DFT results

Q: What does transition-state theory on HSE06-D3(BJ)//r2SCAN+rVV10 give for the reaction O-H* + Ru(acac)2(CO)2 → O-Ru(acac)(CO)2* + Hacac (Ru(acac)2(CO)2 = bis(acetylacetonato)dicarbonylruthenium) at a full inhibitor layer of acetic acid (bound by AcOH + OH* → C2H3O2* + H2O; 0.7 per nm²) on SiOCH model surface of methylated a-SiO2 (2.8 Si-CH3/nm², 1.4 OH/nm²) (1.45 nm² cell, gas at 10 Pa) (remark: not checked against measurements; one patch of a glass that a learned potential made; the slab may have a lower form; with estimated vibrations)?
A: The Arrhenius activation energy of desorption of the gaseous product (250 °C) is 0.78 eV and the log10 of the rate constant of desorption of the gaseous product in s⁻¹ (250 °C) is 11.3.

Q: What does transition-state theory on optB88-vdW//r2SCAN+rVV10 give for the reaction O-H* + Hf(MeCp)2Me2 → O-Hf(MeCp)2Me* + CH4 (Hf(MeCp)2Me2 = dimethylbis(methylcyclopentadienyl)hafnium) at a full inhibitor layer of acetylacetone (enol) (bound by Hacac + OH* → C5H7O2* + H2O; 3.3 per nm²), less one molecule per cell, on amorphous HfO2 with 6.7 OH per nm² (1.19 nm² cell, gas at 10 Pa) (remark: not checked against measurements; a surface atom is drawn up, over an unknown barrier; one patch of a glass that a learned potential made; with estimated vibrations)?
A: The Arrhenius activation energy of desorption of the gaseous product (250 °C) is 0.01 eV and the log10 of the rate constant of desorption of the gaseous product in s⁻¹ (250 °C) is 12.8.